Compound & Symmetry & System & Theory & Remark & Result \\
\hline
HfSiO4 in the amorphous state & - & reaction Hf-O + H2S → Hf-SH + H-O of one molecule with one Hf-O bond, cleavage of one 2 Å bond chosen for a low-lying transition state, between an attacked Hf bonded to 6 O and a leaving O bonded to 1 Si and 1 Hf with a bond angle of 164° & r2SCAN+rVV10 & a learned potential made the glass; the attacked bond doesn't fully break & calculated band gap E_g of the simulation cell (Γ point, product) 4.11 eV \\
monoclinic HfO2(001) surface after amination, with 3.8 bridging NH2 per nm² and 3.8 bridging OH per nm² & - & band of the O-H stretch of hydrogen-bonded OH bonded to two Hf (one mode per cell) at the reacting site after the step N-H* + SiMe3(NMe2) → N-SiMe3* + HNMe2, cell area 1.1 nm² & r2SCAN+rVV10 & such values missed their lab check in r2SCAN+rVV10; the product may have lower forms & band position (harmonic approximation) 3010 cm-1; ν̃_harm with H replaced by ²H 2197 cm-1 \\
amorphous ternary oxide containing gallium and zinc in a mole ratio of 5 to 1 & - & H atom (neighbours Ga at 1.63 Å (which has 4 O), Ga at 1.65 Å (4 O); nearest O at 2.38 and 2.38 Å) at interstitial H (charge -1; as H on metal; nearest metals Ga at 1.6 Å, Ga at 1.6 Å, Ga at 2.9 Å, Ga at 3.0 Å and Ga at 3.3 Å) & HSE06 on r2SCAN geometries & such values missed their lab check, which had only other elements; a learned potential made the glass; usually not the lowest form at this charge & nuclear quadrupole coupling constant C_Q of ²H 0.128 MHz; asymmetry parameter η of the electric field gradient tensor 0.02 \\
bond cleavage in SiBrN(CH3)2* to yield N(CH3)2* and SiBr* on the Si-terminated HfSi(210) slab (bulk cell with b < c < a) & - & - & r2SCAN+rVV10//rev-vdW-DF2 & the same calculation in rev-vdW-DF2 missed its lab check & forward activation barrier from the adsorbed reactant 1.04 eV \\
Mg3CdTe4 & P-43m & interstitial Pd, an ordered alloy & r2SCAN+rVV10 with HSE06 band edges & a lower state may be missing & no-phonon line energy for electron trapping by the defect in charge state +1 2.18 eV; Franck–Condon relaxation energy on electron trapping by the +1 charge state 0.24 eV; mean phonon energy ħω for electron capture at q = +1 25 meV; Huang–Rhys factor S (lower bound, electron capture, q = +1) 9.8; classical ΔE_b for nonradiative electron capture at charge +1 3.89 eV; emission linewidth at 300 K for electron capture by the +1 charge state 0.27 eV \\
amorphous In-Ga-Zn oxide (In:Ga:Zn = 5:1:3) & - & Ga atom (bonded to 4 O; 3.62 Å from the defect) at an O vacancy (charge +2; the missing O was bonded to 2 In and 2 Zn; nearest metals In at 2.3 Å, In at 2.5 Å, Zn at 2.5 Å, Zn at 2.7 Å and Zn at 2.8 Å) & HSE06 on r2SCAN geometries & such values missed their lab check; a learned potential made the glass; includes a lasting rearrangement of the glass; the sign means little, as η is near 1 & C_Q(⁷¹Ga) 21.3 MHz \\
amorphous In-Ga-Zn-O (In:Ga:Zn = 2:1:3) & - & Zn atom (bonded to 4 O; 3.46 Å from the defect) at interstitial H (charge +1; as a hydroxyl; nearest metals Zn at 2.2 Å, Zn at 2.4 Å, Zn at 2.4 Å, Zn at 2.5 Å and Zn at 3.2 Å) & r2SCAN & such values missed their lab check; a learned potential made the glass; includes a lasting rearrangement of the glass & C_Q(⁶⁷Zn) -14.2 MHz; asymmetry parameter η of the electric field gradient tensor 0.62 \\
InGaZnO4 (amorphous, low density, 4.75 g/cm³) & - & O atom (neighbours Ga at 1.83 Å (which has 4 O), Zn at 2.03 Å (4 O), In at 2.17 Å (5 O)), defect-free, melt-quenched sample 7, broadened by 1 eV, energy scale aligned to the experimental peak of ZnO & r2SCAN with half a core hole & not checked against measurements; a learned potential made the glass & O K-edge peak absorption cross section (single peak) 1.11 Mb \\
disilicon dinitride oxide & Cmc21 & (010) cleavage, sinoite structure (c < b < a), 1.37 Å interplanar spacing at the cut, N/N terminations & r2SCAN+rVV10 on r2SCAN geometries & not checked against measurements & relaxed work of separation W_sep in the 1×1 surface cell (both surfaces combined) 4.85 J/m^2; unrelaxed cleavage energy (total for both faces) 6.54 J/m^2; critical stress σ_c for rigid cleavage, estimated at the r²SCAN peak-stress opening 51.4 GPa \\
initially bare Si0.5Ge0.5(100), with buckled dimers (p(2×2)), after adsorbing 8.2 Cl per nm² & - & reaction 1/2 Cl2(g) → Cl(surface), 1.23 nm² cell & rev-vdW-DF2//r2SCAN+rVV10 & r2SCAN+rVV10 missed its lab check on metals; a rebuilt layer, which a real surface needn't reach; one random arrangement of the alloy & average ΔE of reaction over the coverage range from zero to the present coverage -2.12 eV; mean energy change of the reaction on going from 6.5 nm⁻² to this coverage -1.61 eV \\
amorphous ternary oxide containing gallium and zinc in a mole ratio of 1 to 1 & - & Zn atom (with a share of the trapped electrons; neighbours O at 1.95, 2.08 and 2.13 Å; nearest metal Ga at 2.40 Å; 1.39 Å from the defect) at an O vacancy (charge 0; the missing O was bonded to 2 Ga and 1 Zn; nearest metals Zn at 1.4 Å, Ga at 1.7 Å, Ga at 3.0 Å, Ga at 3.1 Å and Ga at 3.4 Å) & r2SCAN & not checked against measurements; a learned potential made the glass; with the core hole its sign may differ & Zn 1s binding energy shift in the initial-state approximation, relative to the Zn mean in the pristine film 0.40 eV; initial-state Zn 1s core-level binding energy shift relative to the same atom in the defect-free structure 0.56 eV \\
alumina & - & Al primary knock-on atom (PKA), corundum-type, 6-fold O coordination, 190-atom cell, T = 0 K, single 56.3 eV recoil event along [1 -0.81 -0.19 -0.49], 39° from the vector to a bonded neighbor, aimed to pass 0.7 Å from the Al atom 3.1 Å ahead & r2SCAN molecular dynamics & there may be one vacancy fewer & residual Al vacancy count 2; residual O vacancy count 0.00 \\
reaction RuCp2* + H* → Ru(Cp)* + CpH* on Al-terminated RuAl(100) precovered with 16.1 H per nm² & - & surface cell area 1.61 nm² & rev-vdW-DF2 & this method missed its lab check on clean surfaces' barriers; the layer rearranges into a higher form than its reference, and a lower one may exist; DFT didn't follow the whole path & E_act vs. separately adsorbed reactants 1.58 eV \\
a-SiO2, 1.4 free OH per square nanometre & - & ligand transfer O* + GeF4 → O-GeF3* + F*, which hands F to a top Si atom (originally bonded to 4 O), 1.45 nm² surface cell & transition-state theory on r2SCAN+rVV10 & not checked against measurements; a higher saddle may lie on the way; one patch of a glass that a learned potential made; the saddle covers only a later part of the step; the site is in a strained three-membered ring; the surface is metastable, as it has a lower form & base-10 logarithm of the forward rate per unoccupied site in s⁻¹, from the gas at 1 Torr, 150 °C 1.9; base-10 logarithm of the forward rate per unoccupied site in s⁻¹, from the gas at 1 Torr, 250 °C 1.7; base-10 logarithm of the forward rate per unoccupied site in s⁻¹, from the gas at 1 Torr, 350 °C 1.5; log10 k_ads→TS (s⁻¹) at 150 °C, adsorbed state as reactant 6.4; log10 k_ads→TS (s⁻¹) at 250 °C, adsorbed state as reactant 7.5; log10 k_ads→TS (s⁻¹) at 350 °C, adsorbed state as reactant 8.3 \\
the gas-phase abstraction Ru(Me-amd)2(CO)2 + OH → Ru(CH3NC(CH3)NCH2)(Me-amd)(CO)2 + H2O & - & Me-amd: N,N'-dimethylacetamidinate & PBE0-D3(BJ)//ωB97X-D3(BJ) & the same calculation in ωB97M-V missed its lab check on transition metals' reaction enthalpies & ΔH_rxn at 298 K -139.2 kJ mol⁻¹ \\
bare (111)-oriented Rh & - & band of the skeletal bend at C bonded to Co, O and three Rh (mixed with the antisymmetric Co-C stretch of CH bonded to two C and Co; antisymmetric Rh-C stretch of C bonded to Co, O and three Rh; one mode per cell) at the reacting site after the step CoCp(CO)2 → Co(C5H5)(CO)* + CO*, cell area 1.0 nm² & r2SCAN+rVV10 & not checked against measurements; the product may have lower forms & I_IR per cell (E ⊥ surface) 0.0 km/mol \\
gallium nitride & - & defect pair of Ga-site Mg and Ga-site Cd, total magnetic moment 2 μB for q = 0 and 1 μB for q = -1 & HSE06 & such values missed their lab check & ħΩ (charge 0, 0/-1 configuration coordinate) 28 meV; ΔE_rel at q = -1, initial geometry q = 0 0.37 eV; S (q = -1, from the q = 0 geometry) 8.0; ħΩ (charge -1, 0/-1 configuration coordinate) 36 meV; emission linewidth at 0 K for electron capture by the 0 charge state 0.36 eV \\
bare TiN(100) surface & - & Ga atom (in C2H6Ga; bonded to 2 C, and to N and Ti of the surface) of the adsorbed product of the step GaMe3 → GaMe2* + Me*, coverage 0.86 × 10¹⁴ cm⁻² & RPBE ΔSCF on r2SCAN+rVV10 geometries & its lab check passed, but had no case like this; the program warned about the relaxation's electronic state; its calibration, in a metal, may not carry over; the product may have lower forms & BE(Ga 2p3/2) relative to the Fermi edge with single-line experimental calibration 1116.20 eV \\
Mg on Al's site near the interface of amorphous Al2O3 on amorphous InGa3Zn2O8 & - & 0.0 Å into the amorphous InGa3Zn2O8 from interface 1, at a site bonded to 5 O & HSE06 & one site in one model; a metastable level; the glass itself may hold the carrier; this method missed its lab check; includes rebonding & optical (vertical) transition level ε_opt(0→-1) with respect to the valence band maximum of amorphous InGa3Zn2O8 2.57 eV; reorganization energy in the final charge state, q = 0 → -1 1.82 eV; ΔQ (0/-1) 4.2 amu^½ Å \\
Al(CH3)2I adsorbed on Al-terminated D023-ZrAl3(110) & - & - & rev-vdW-DF2 & this method missed its lab check; some starts fell apart, so it may be short-lived & chemisorption or physisorption energy (negative if bound) -1.48 eV; ΔE_form (ref. Al(s), CH4(g), HI(g), H2(g)) -1.21 eV \\
silicon & - & defect pair of interstitial F and As at a substitutional site, total magnetic moment 0 μB for q = +2 and 1 μB for q = +1 & r2SCAN & one charge is never the lowest (negative U); the pair isn't bound at some charges; such values missed their lab check & ΔE_rel at q = +2, initial geometry q = +1 0.17 eV; S (q = +2, from the q = +1 geometry) 6.2; ħΩ (charge +2, +2/+1 configuration coordinate) 27 meV; ħΩ (charge +1, +2/+1 configuration coordinate) 17 meV; 0 K emission peak width (FWHM) for capture of a VBM hole by the +1 charge state 0.17 eV \\
otherwise H-covered 3C-SiC(001)-2×1 & - & reaction SiCl3CH3(g) → SiCl2CH3* + Cl* (dissociative adsorption) at the two atoms of one dimer (bare Si and bare Si), 1.52 nm² cell & transition-state theory on HSE06-D3(BJ)//r2SCAN+rVV10 & r2SCAN+rVV10 missed its lab check on barriers & log10 of the rate in s⁻¹ per unoccupied site for gas-phase reactant at 1 Torr crossing the barrier at 1100 °C 2.9; log10 of the rate in s⁻¹ per unoccupied site for gas-phase reactant at 1 Torr crossing the barrier at 1350 °C 2.6; log10 of the rate in s⁻¹ per unoccupied site for gas-phase reactant at 1 Torr crossing the barrier at 1600 °C 2.5; log10 k_ads→TS (k in s⁻¹) at 1100 °C 11.4; log10 k_ads→TS (k in s⁻¹) at 1350 °C 11.5; log10 k_ads→TS (k in s⁻¹) at 1600 °C 11.5 \\
Bi3SbTe6 & R-3m & Te-site B, ordered alloy, Wyckoff position 3a, neighbors: 6 Bi, mean distance 3.26 Å, optimal growth conditions for incorporation on this site, element-referenced chemical potentials B: 0 eV, Te: -0.22 eV & r2SCAN+rVV10 with HSE06 band edges & an unsure finite-size correction; not checked against measurements & defect formation energy ΔH_D,q (q = +5, E_F = E_V) 2.46 eV \\
Ni2Al3 & P-3m1 & vacancy-assisted Ga migration, substitutional on the Al site, paired with V_Al & PBEsol on r2SCAN geometries & not checked against measurements & vacancy–solute binding energy, positive for attraction 0.08 eV \\